DFT results

[PET-OMat-S (machine-learned potential)] Ta2Nb2CN (P3m1), +2% biaxial strain in the (11-20) plane, other dimensions held: strain energy = 18.01 meV/atom, avg. in-plane stress (+ = tension) = 9.870 GPa
[DFT-HSE06] Ti3NbPd2 (P4/mmm): average volume per atom = 16 Å³ per atom
[DFT-HSE06] TiRh₂Zn (No. 225): theoretical band gap = 0.0 eV
[DD-RSH-CAM+SOC] Pb₂Cd₂S₃Se (No. 166): theoretical E_g^dir = 1.048 eV